Calculated properties

PBEsol predicts that a neutral missing La atom (v_La) in lanthanum orthoniobate (P2/c) (24-atom cell, from the pure elements) has a formation energy of 14.17 eV. r²SCAN predicts that a (10-11) slab of 2H-metallic silver (10.9 Å film) has a surface energy of 0.96 J/m2. When Ag (Fm-3m) is measured, the mean surface energy is 1.14 J/m² (crystal-vapour).